Calculated properties

At the r2SCAN+rVV10 level, Hf₂TiSe₆ (hafnium titanium selenide) in C2/m, monoclinic shows a hole density of states mass of 0.75 m_e, an effective density of valence states at 300 K of 1.6e+19 per cm³ and a distance to the next valence band of 0.00 eV.
According to r2SCAN+rVV10, OsBr6Cl2 in P21/c has a hole density of states mass of 5.0 m_e, an effective density of valence states at 300 K of 2.8e+20 per cm³ and a distance to the next valence band of its spin of 0.00 eV.
According to r2SCAN+rVV10, RbTlNpSe₃ (rubidium thallium neptunium selenide) in P2₁/m, monoclinic has a hole density of states mass of 1.8 m_e, an effective density of valence states at 300 K of 5.9e+19 per cm³ and a distance to the next valence band of its spin of 0.10 eV.
According to r2SCAN+rVV10, ErBiI₆ (erbium bismuth iodide) in C2, monoclinic has a hole density of states mass of 4.1 m_e, an effective density of valence states at 300 K of 2.1e+20 per cm³ and a distance to the next valence band of 0.02 eV.
According to r2SCAN+rVV10, SrIn₂Cl₄ (strontium indium chloride) in C2/m, monoclinic has a hole density of states mass of 3.4 m_e, an effective density of valence states at 300 K of 1.6e+20 per cm³ and a distance to the next valence band of 0.76 eV.
According to r2SCAN+rVV10, C₁₄H₁₁O₄Rb in C2/c, monoclinic has a hole density of states mass of 3.4 m_e, an effective density of valence states at 300 K of 1.6e+20 per cm³ and a distance to the next valence band of 0.00 eV.
According to r2SCAN+rVV10, AgC3N2H6S in P-1 has a hole density of states mass of 5.6 m_e, an effective density of valence states at 300 K of 3.4e+20 per cm³ and a distance to the next valence band of 0.12 eV.
At the r2SCAN+rVV10 level, Ge1 S1 Sb1 in Pnna, orthorhombic shows a hole density of states mass of 2.5 m_e, an effective density of valence states at 300 K of 1e+20 per cm³ and a distance to the next valence band of 0.00 eV.
According to r2SCAN+rVV10, Br2 Np1 Se2 in C2/m, monoclinic has a hole density of states mass of 7.3 m_e, an effective density of valence states at 300 K of 4.9e+20 per cm³ and a distance to the next valence band of its spin of 0.01 eV.
At the r2SCAN+rVV10 level, DyI2Cl in C2/m shows a hole density of states mass of 1.2 m_e, an effective density of valence states at 300 K of 3.5e+19 per cm³ and a distance to the next valence band of 0.37 eV.
At the r2SCAN+rVV10 level, Fe4TeSe3 in Amm2 shows a hole density of states mass of 3.2 m_e, an effective density of valence states at 300 K of 1.4e+20 per cm³ and a distance to the next valence band of its spin of 0.25 eV.
According to r2SCAN+rVV10, digallium pentatelluride in Cc, monoclinic has a hole density of states mass of 2.7 m_e, an effective density of valence states at 300 K of 1.1e+20 per cm³ and a distance to the next valence band of 0.00 eV.
At the r2SCAN+rVV10 level, platinum diselenide in Pbca, orthorhombic shows a hole density of states mass of 1.6 m_e, an effective density of valence states at 300 K of 5.1e+19 per cm³ and a distance to the next valence band of 0.37 eV.
At the r2SCAN+rVV10 level, ZrSnSeS3 in Pmn21 shows a hole density of states mass of 3.2 m_e, an effective density of valence states at 300 K of 1.4e+20 per cm³ and a distance to the next valence band of 0.04 eV.
According to r2SCAN+rVV10, PuSeI in Pmmn has a hole density of states mass of 4.8 m_e, an effective density of valence states at 300 K of 2.6e+20 per cm³ and a distance to the next valence band of its spin of 0.01 eV.
According to r2SCAN+rVV10, Br1 I2 La1 N1 Sm1 in C2/m, monoclinic has a hole density of states mass of 5.5 m_e, an effective density of valence states at 300 K of 3.2e+20 per cm³ and a distance to the next valence band of 0.12 eV.